Calculated properties

| Compound | Space group | System | Functional | Remark | Result |
|---|---|---|---|---|---|
| Fe4Sb2O9 | Pbam | (100) surface, slab: large | the study of adsorption in HSE06+D4 (starting from r2SCAN's structures) | - | adsorption energy ΔE_H calculated with HSE06+D4 -0.93 eV |
| orthorhombic In₂Ni₃Sb | Cmcm | (021) facet | the study of adsorption in HSE06+D4 (starting from r2SCAN's structures) | - | adsorption energy ΔE_H calculated with HSE06+D4 -0.49 eV; adsorption energy ΔE_S calculated with HSE06+D4 -1.28 eV; E_ads(H) − E_ads(S) (HSE06+D4) 0.79 eV |
| monoclinic ordered Hf₀.₅Ti₀.₅O₂ | C2/c | (001) facet | the study of adsorption in HSE06+D4 (starting from r2SCAN's structures) | - | adsorption energy ΔE_H calculated with HSE06+D4 0.14 eV |
| orthorhombic ZnCu₂GeSe₂S₂ | Pmn2₁ | (010) facet | the study of adsorption in HSE06+D4 (starting from r2SCAN's structures) | - | adsorption energy ΔE_H calculated with HSE06+D4 1.11 eV |
| tetragonal Pd₂Y₂O₅ | P4₂/m | (110) facet, slab: large | the study of adsorption in HSE06+D4 (starting from r2SCAN's structures) | - | adsorption energy ΔE_H calculated with HSE06+D4 -0.71 eV |
| monoclinic In₁₅HgO₂₄ | P2/c | (110) facet | the study of adsorption in HSE06+D4 (starting from r2SCAN's structures) | - | adsorption energy ΔE_H calculated with HSE06+D4 -2.96 eV |
| Ti3NbC4 | Pm-3m | (100) surface | the study of adsorption in HSE06+D4 (starting from r2SCAN's structures) | - | adsorption energy ΔE_H calculated with HSE06+D4 -0.42 eV |
| orthorhombic Bi₂GeO₅ | Cmc2₁ | (310) facet | the study of adsorption in HSE06+D4 (starting from r2SCAN's structures) | - | adsorption energy ΔE_H calculated with HSE06+D4 -0.49 eV |
| monoclinic SnCuLiS₃ | Cc | (010) facet, slab: large | the study of adsorption in HSE06+D4 (starting from r2SCAN's structures) | - | adsorption energy ΔE_H calculated with HSE06+D4 0.52 eV |
| orthorhombic Ga₁₀Ru₁₂Ta₃Ge | Amm2 | (001) facet | the study of adsorption in HSE06+D4 (starting from r2SCAN's structures) | on one of two sides that nearly tie | adsorption energy ΔE_H calculated with HSE06+D4 -0.32 eV; E_ads(H) − E_ads(CO) (HSE06+D4) 0.30 eV |
| triclinic Ti₅Li₁₁O₁₆ | P1̄ | (12̄4) facet | the study of adsorption in HSE06+D4 (starting from r2SCAN's structures) | - | adsorption energy ΔE_H calculated with HSE06+D4 -2.83 eV |
| hexagonal Nb₄ZnS₈ | P6₃mc | (0001) facet | the study of adsorption in HSE06+D4 (starting from r2SCAN's structures) | - | adsorption energy ΔE_H calculated with HSE06+D4 -0.41 eV |
| orthorhombic BiYS₃ | Pnma | (100) facet, slab: large | the study of adsorption in HSE06+D4 (starting from r2SCAN+rVV10's structures) | at this coverage | adsorption energy ΔE_H calculated with HSE06+D4 1.02 eV |
| orthorhombic Zn₂CuNi | Pmmn | (001) facet | the study of adsorption in HSE06+D4 (starting from r2SCAN's structures) | - | adsorption energy ΔE_H calculated with HSE06+D4 -0.42 eV; energy of adsorption of CH₃ from the D4-corrected HSE06 hybrid functional 0.81 eV; E_ads(H) − E_ads(CH₃) (HSE06+D4) -1.23 eV |
| ZnIn2SiP4 | I-4 | (100) surface | the study of adsorption in HSE06+D4 (starting from r2SCAN+rVV10's structures) | - | adsorption energy ΔE_H calculated with HSE06+D4 -0.49 eV |
| Hf2Si3As | Cmcm | (010) surface | the study of adsorption in HSE06+D4 (starting from r2SCAN's structures) | - | adsorption energy ΔE_H calculated with HSE06+D4 -0.53 eV; energy of adsorption of OH from the D4-corrected HSE06 hybrid functional 0.09 eV; E_ads(H) − E_ads(OH) (HSE06+D4) -0.62 eV |